DFT results

cubic double perovskite ScPb2SbO6, +4.5% biaxial strain parallel to (001)
functional: DFT (PBEsol)
cell volume per atom: 14.1 A^3/atom

RhCuAl (P3m1, trigonal)
functional: MACE-MPA-0 (machine-learned potential)
cell volume per atom: 13.6 A^3/atom

NaHHf2O5 (Cm, monoclinic)
functional: PBE+D3(BJ)
cell volume per atom: 12.7 A^3/atom

AlGa3O6 (Cm, monoclinic)
functional: GFN1-xTB (tight binding)
cell volume per atom: 11.1 A^3/atom